Computed values

chromium phosphide (space group #109), same cell size and shape as VP by PBEsol+SOC -> net magnetization 0.2 Bohr magnetons per atom
Ni7Ge (space group #225), ε_biax = +2.4% in the (001) plane by optB88-vdW -> net magnetization 0.3 Bohr magnetons per atom
ZnRh3Ag2 (space group #123), same cell size and shape as Ag2Cu3Zn by PBEsol -> net magnetization 0.1 Bohr magnetons per atom
PdNiMnSe6 (space group #149) by MS2 (remark: not the ground state) -> net magnetization 0.3 Bohr magnetons per atom
CuPd2Mn (space group #225) by LDA -> net magnetization 1.1 Bohr magnetons per atom
CrRbSe2 (space group #119) by PBEsol -> net magnetization 0.8 Bohr magnetons per atom
γ′-Co3Ti, ε_biax = -2.4% in the (110) plane by LAK (remark: doubtful) -> net magnetization 0.7 Bohr magnetons per atom
FeCsF6 (space group #166) by PBEsol+U -> net magnetization 0.4 Bohr magnetons per atom
TbOF (space group P4/nmm), on the lattice of ErOF by PBEsol -> net magnetization 2.0 Bohr magnetons per atom
Au3Cr (space group #221) by PBEsol -> net magnetization 1.1 Bohr magnetons per atom
RuCoAl (space group Cmcm), +0.8% biaxial strain in the (001) plane by HSE06 -> net magnetization 1.0 Bohr magnetons per atom
Mg5NiO6 (space group C2/m) by AM05 -> net magnetization 0.2 Bohr magnetons per atom
manganese disulfide (space group #164) by HSE06 -> net magnetization 1.0 Bohr magnetons per atom
vanadium disulfide (space group #160) by rVV10 -> net magnetization 0.3 Bohr magnetons per atom
RhNa2 (space group #225), under 2 GPa by r2SCAN+SOC -> net magnetization 0.2 Bohr magnetons per atom
Fe2CaI6 (space group #12) by r2SCAN+rVV10 -> net magnetization 0.9 Bohr magnetons per atom
Pt5PdCo2 (space group #139), +2.4% strain applied along the [001] axis by PBEsol+SOC -> net magnetization 0.7 Bohr magnetons per atom
GaCr (space group #63) by PBEsol -> net magnetization 0.4 Bohr magnetons per atom
LiNi5 (space group #123) by HSEsol -> net magnetization 0.6 Bohr magnetons per atom
Ta5Fe (space group P4/mmm) by HSEsol -> net magnetization 0.1 Bohr magnetons per atom
CrY2N (space group #12) by r2SCAN -> net magnetization 0.8 Bohr magnetons per atom
SmTlSe2 (space group R-3m) by LDA (VWN) -> net magnetization 1.3 Bohr magnetons per atom
VRbCl3 (space group #194) by r2SCAN (remark: not the ground state) -> net magnetization 0.6 Bohr magnetons per atom
Ba4Mn4Sn3Ge (space group I4mm) by HSEsol (remark: not the ground state) -> net magnetization 1.6 Bohr magnetons per atom